{"formula": "TaNb3O8 (001) surface", "sg": "#71", "case": "3.5 Å thick layer", "xc": "r²SCAN", "E_surf [J/m2]": 1.37}
{"formula": "xifengite (Fe5Si3)", "case": "Cu on the Si site, substituted fraction x = 1/12", "xc": "GGA-PBEsol", "N(E) within ~0.4 eV of E_F [states/eV per atom]": 0.905, "spin polarization near the Fermi level [%]": -36.61, "cell spin magnetic moment [μB]": 31.63, "maximum atom-resolved spin moment [μB]": 2.279}
{"formula": "BeAg2SnSe4", "sg": "#121", "xc": "PBEsol+D3(BJ)", "N(E) within ~0.4 eV of E_F [states/eV per atom]": 0.191}
{"formula": "EuHg3 (0001) surface", "sg": "#194", "case": "5.0 Å thick layer", "xc": "MGGAC", "remark": "not the ground state", "vacuum work function [eV]": 3.67}
{"formula": "InAlBP3", "sg": "Pmn21", "case": "Si substituting for In, 1 in 4", "xc": "AM05", "theoretical electronic gap between occupied and empty levels [eV]": 0.000}
{"formula": "Ca2BiTaO6", "sg": "#148", "case": "neutral native O interstitial, 30-site supercell", "xc": "GAM", "remark": "doubtful: the cells may differ in a second way, such as a distortion that only some of them made, so their differences needn't come from the stated change", "theoretical widest band gap in the vicinity of the Fermi level [eV]": 2.896, "theoretical electronic gap between occupied and empty levels [eV]": 2.896}
{"formula": "Si2C", "sg": "I-4m2", "case": "Ga substituting for Si (next to 4 C), 1 in 20", "xc": "r2SCAN+SOC", "ΔE_sub [eV]": 0.00}
{"formula": "BaPb3", "sg": "R-3m", "case": "(0001) surface, 22.6 Å film", "xc": "optB88-vdW", "remark": "doubtful: it includes the strain energy of another functional's geometry", "E_surf [J/m2]": 0.47}